- ordered Zn0.5Hg0.5I2 (P-4m2, tetragonal): LDA (remark: doubtful: it includes the strain energy of another functional's geometry) ΔH_f -0.72 eV atom⁻¹
- TlGa3AlAs5 (R3m, rhombohedral): r2SCAN ΔH_f -0.35 eV atom⁻¹